First-principles data

* CsCl-type LuAu: DFT (LDA) energy of formation -0.89 eV per atom
* cubic perovskite CsCaH3: DFT-HSE06 theoretical least direct gap 4.30 eV
* NiAs2 (C2/c, No. 15): DFT-HSE06 theoretical band gap 1.17 eV [experimental value: NiAs2 (β, rammelsbergite, marcasite type, Pnnm): band gap 0.05 eV (ceramic, approximate thermal gap from 400-500 K data, sintered sample, resistivity versus temperature)]
* AgBiO2 (R-3m, No. 166): DD-r2SCANH with spin-orbit coupling theoretical band gap 1.80 eV
* KNa2B3O6 (P1, No. 1): r2SCAN, of the electrons alone, at long wavelengths refractive index 1.535, birefringence 0.106
* Si5H3Cl (P3, No. 143): HSE06+D3 volume 16.6 Å³ per atom
* SrGe2Br6 (P212121, No. 19): r2SCAN+rVV10 energy of formation -1.15 eV per atom
* K4ZnO3 (C2/m, No. 12): DFT-r2SCAN density 2.72 g/cm³, energy above competing phases 94 meV/atom, cohesive energy 2.97 eV/atom